Calculated properties

Formula, Space group, Case, Theory, Remark, Directionally averaged hole effective mass (harmonic mean) [m_e]
CO2, Pa-3, +1.5% uniaxial strain along [110], DFT (LDA), doubtful, 5.115